TiN [Fm-3m, No. 225], cleavage on the (100) plane
functional: r²SCAN
remark: this method missed its lab check; leaves out plastic flow and lattice trapping
Griffith critical stress intensity factor K_Ic: 1.27 MPa m^0.5

the gas-phase reaction Zr(NMe2)3(OH) → Zr(NMe2)2(OH) + NMe2
functional: ωB97M(2)//PBE0-D3(BJ)
remark: not checked against measurements
BDE_298: 368.4 kJ mol⁻¹

coincidence interface of Al-terminated θ-CuAl2(001) with Ti(0001), matched at 3:15 surface cells, rotated by 15°, Ti strained by 0.1% and -3.6%
functional: r²SCAN
remark: an idealized interface; the partner is strained, as a thick film wouldn't be; the partner has distorted; the interface was relaxed in a higher electronic state
shortest Al–Ti interatomic distance across the interface: 2.63 angstrom
shortest Cu–Ti interatomic distance across the interface: 2.80 angstrom

dissociative electron attachment to gas-phase PtOCl2 yielding Cl⁻ and PtOCl
functional: ωB97M-V//ωB97X-D3(BJ)
remark: not checked against measurements; a ground state's spin is unsure; spin-contaminated
thermochemical threshold E_th(0 K): -1.51 eV

anion fragmentation (AlH2(OSiH3)⁻ → AlH2 + SiH3O⁻, gas phase)
functional: ωB97M-V//ωB97X-D3(BJ)
remark: not checked against measurements
ΔE_diss(0 K): 2.91 eV

interstitial Na solute atom in amorphous Si:H with c_H = 10 at.%, charge +1, Fermi level at mid-gap, mean over cells' lowest sites
functional: PBEsol on r2SCAN geometries
remark: not checked against measurements; a learned potential made the glass; the glass settled further in some cells
solution energy referenced to bulk Na: -0.87 eV
incorporation energy relative to an isolated Na atom: -2.02 eV

180° domain wall of (100) orientation in HfO2 in its polar orthorhombic Pca2_1 structure, with the tetragonal pattern reversed and the polar layers in register, strained across the polar axis by 0% along a and -1.5% along b
functional: PBEsol
remark: not checked against measurements
domain wall energy: 228.6 mJ/m²
DW motion barrier, whole wall one step, O crossing the cation plane: 38.6 mJ/m²
polarization step across the DW, with oxygen crossing the cation plane: 134.6 μC/cm²

YAl3N4 [Cm, No. 8], Ti substituting for Al, an ordered alloy, on the 2a site with 4 N neighbours at a mean 1.95 Å
functional: DD-RSH-CAM
remark: this method missed its lab check on levels
photoluminescence linewidth at 300 K for recombination of a valence-band hole with the defect in charge state 0: 0.67 eV

bare Cu(111) versus amorphous SiO2 with 4.1 OH per nm², initial uptake of tetrakis(dimethylamido)zirconium after the inhibitor bis(dimethylamino)dimethylsilane (100 Pa; a layer with a one-molecule gap in each cell wherever it stays), precursor at 10 Pa
functional: transition-state theory on r2SCAN+rVV10 (no better than guessing on published processes)
remark: this method missed its lab check on sticking probabilities; first steps on ideal surfaces, not a film's selectivity; one patch of a glass that a learned potential made; the slab has a lower form; this approach missed its lab check on selectivity; uptake on Cu(111) may be too high; uptake on SiO2 may be too high
log10 of the uptake selectivity for Cu(111) over SiO2 (ratio of rates) at 150 °C: 0.0
log10 of the uptake selectivity for Cu(111) over SiO2 (ratio of rates) at 250 °C: 0.0
log10 of the uptake selectivity for Cu(111) over SiO2 (ratio of rates) at 350 °C: 0.0

MoP [P-6m2]
functional: RPBE on rescaled r2SCAN geometries
remark: not checked against measurements
bulk Sharvin conductance per unit area in the [1-210] direction at 300 K: 0.604 ×10¹⁵ S/m²

monoclinic ZrO2, Sn in an interstitial position, in the lowest form on its migration path
functional: r²SCAN
remark: a rival form or path lies close; not checked against measurements
P_min (q = 0), lowest principal value of the elastic dipole tensor P_ij (P > 0 for expansion): 12.4 eV
second-largest principal component of the elastic dipole tensor for charge state 0 (positive if the defect expands the lattice): 27.2 eV
largest eigenvalue of the defect force-dipole tensor at charge 0 (positive when the defect expands the lattice): 30.7 eV

interstitial H in amorphous InGaZnO4 of low density (5.24 g/cm³)
functional: DD-PBE0
remark: a learned potential made the glass; not checked against measurements; some of its traps are shallow in r2SCAN, and may ionise in a larger cell
site-to-site variation (standard deviation) of the +1/-1 defect level: 0.24 eV
transition energy E(+1/-1), standard deviation over sites, after any downhill jump in each charge state: 0.22 eV

Si, Zn–N complex (Zn_Si–N_Si), charge 0, spin 1/2, about Cs symmetry, nucleus: Zn with 3 Si at 2.39 to 2.48 Å and 1 N at 2.40 Å, part of the defect, 2.48 Å from the atom with the most spin
functional: DD-PBE0 on HSE06 geometries
remark: the isotropic part lacks core polarization
⁶⁷Zn Fermi contact parameter a: -16.5 MHz
⁶⁷Zn dipolar hyperfine coupling T (A∥ = a_iso + 2T): 8.28 MHz

the reaction COOH* → CO2* + H* on Al/Sc-terminated Al3Sc(111)
functional: r2SCAN+rVV10//rev-vdW-DF2
remark: the same calculation in rev-vdW-DF2 missed its lab check
activation energy from the adsorbed reactant: 0.84 eV

amorphous In-Zn oxide (In:Zn = 1:3), In atom (bonded to 6 O; 3.37 Å from the defect) at interstitial H (charge -1; as H on metal; nearest metals Zn at 1.6 Å, Zn at 1.9 Å, In at 2.9 Å, Zn at 3.0 Å and Zn at 3.0 Å)
functional: r²SCAN
remark: not checked against measurements; a learned potential made the glass; usually not the lowest form at this charge; without the cell's charged background, about 0.2 eV higher per unit of positive charge; with the core hole its sign may differ
In 1s XPS binding energy shift (initial-state approximation) referenced to the mean of all In sites in the defect-free film: -0.06 eV
initial-state In 1s core-level binding energy shift relative to the same atom in the defect-free structure: 0.09 eV

single gas-phase pair of neutral Al and Ge atoms, lowest electronic state found, relative to the separate atoms
functional: scalar-relativistic MP2
remark: not checked against measurements
interaction energy at a separation of 1.1 Å: 43.72 eV
interaction energy at a separation of 1.2 Å: 29.72 eV
interaction energy at a separation of 1.3 Å: 20.21 eV
interaction energy at a separation of 1.4 Å: 13.57 eV
interaction energy at a separation of 1.5 Å: 8.449 eV
interaction energy at a separation of 1.6 Å: 4.982 eV

OH-terminated amorphous Al2O3 (7.2 OH nm⁻²), reaction O-H* + Ru(EtCp)2 → O-Ru(EtCp)* + EtCpH (Ru(EtCp)2 = bis(ethylcyclopentadienyl)ruthenium) at a full inhibitor layer of acetylacetone (enol) (bound by Hacac + OH* → C5H7O2* + H2O; 3.6 per nm²), less one molecule per cell,, 1.11 nm² cell, gas at 10 Pa
functional: transition-state theory on r2SCAN+rVV10
remark: not checked against measurements; one patch of a glass that a learned potential made; the separated products may be too high; the slab has a lower form; with estimated vibrations
Arrhenius activation energy for desorption of the gaseous product at 250 °C: 0.84 eV
log10 of the product desorption prefactor in s⁻¹ (250 °C): 20.2
log10 k in s⁻¹ for the product desorption step at 250 °C: 12.1

monoclinic P21/c ZrO2 co-doped with Gd (12.5%) and Ta (12.5%) on the cation sublattice, stress-free, one quasi-random Zr24Gd4Ta4O64 cell
functional: r2SCAN+rVV10
monoclinic angle β: 98.7 °
volume/cation: 35.30 Å³

Co substituting for Si at the coincidence interface of B20 CoSi(001) with bcc Ta(110), one antisite atom per 1.15 nm², matched at 6:15 surface cells, rotated by 1°, Ta strained by 2.7% and -3.2%
functional: r²SCAN
remark: this method missed its lab check; an idealized interface, with no sites tried inside the Ta; a lower structure may exist; the host has moments that may be an artifact; the interface was relaxed in a higher electronic state; the conductor would break within itself first
antisite-induced change in W_sep per atom, Rice–Wang thermodynamic model, antisite on the CoSi fracture surface (negative if embrittling): 0.66 eV
change in the work of separation per unit area, antisite atom on the CoSi fracture surface: 0.09 J m⁻²

layered hexagonal (held flat) Al0.67Sc0.33N with B on 16.7% of the cation sites, clamped to the wurtzite phase's (0001) plane at +3% biaxial strain, one quasi-random Al24Sc16B8N48 cell
functional: LDA
remark: not checked against measurements
a-axis lattice parameter: 3.295 angstrom
c-axis lattice constant: 4.490 angstrom

a single Cu adatom at a B step (with a triangular microfacet) of Al(111)
functional: r2SCAN+rVV10
remark: this method missed its lab check on barriers
upper-terrace diffusion barrier (hopping): 0.041 eV
hopping activation energy along the base of the step: 0.489 eV
activation energy for hopping down over the step edge, starting at the upper edge: 0.393 eV
Schwoebel barrier for hopping over the step edge (descent saddle less terrace saddle): 0.341 eV
exchange barrier for interlayer transport down the step, measured from the upper-edge site: 0.014 eV
ΔE_ES for the exchange mechanism, E_TS(descent) − E_TS(terrace): -0.037 eV

the reaction CpH* → (Cp)* + H* on Ru(0001)
functional: harmonic transition-state theory on rev-vdW-DF2
remark: this method missed its lab check on barriers
log10(k_f/s⁻¹) at 200 °C: 11.5
log10(k_f/s⁻¹) at 300 °C: 11.9
log10(k_f/s⁻¹) at 400 °C: 12.1
log10 of the reverse reaction rate per site in s⁻¹ at unit coverages and 300 °C: 4.4
log10 of the reactive sticking probability at 300 °C: 0.0

amorphous InGaZnO_x (In/Ga/Zn molar ratio 3/2/1), O atom (bonded to 2 In, 1 Ga and 1 Zn at 2.05 to 2.26 Å), defect-free, quenched sample 1
functional: LAK on r2SCAN geometries
remark: such values missed their lab check; a learned potential made the glass
NQCC C_Q for ¹⁷O: -2.52 MHz

wurtzite GaN [P63mc], interstitial Ni, charge +1, spin 1/2, about Cs symmetry, nucleus: Ga with 4 N at 1.90 to 2.10 Å and 1 Ni at 2.31 Å, 2.31 Å from the atom with the most spin, mean of 2 alike
functional: HSE06
local spin population from Voronoi analysis: -0.002 electrons
N_s↑ − N_s↓ in the atom's PAW sphere: -0.002 electrons
site-projected net spin of p character (PAW sphere): -0.002 electrons
N_d↑ − N_d↓ in the atom's PAW sphere: 0.002 electrons